DFT results

1. the reaction CH3NH* → CH3N* + H* on Si-terminated ZrSi2(021) (axes c < a < b): harmonic transition-state theory on r2SCAN+rVV10//rev-vdW-DF2 (remark: the same calculation in rev-vdW-DF2 missed its lab check on barriers) log10 of the forward rate constant in s⁻¹ (200 °C) 0.0, log10 of the forward rate constant in s⁻¹ (300 °C) 2.3, log10 of the forward rate constant in s⁻¹ (400 °C) 3.9, log10 of the backward rate constant in s⁻¹ (300 °C, per site at unit coverages) 0.6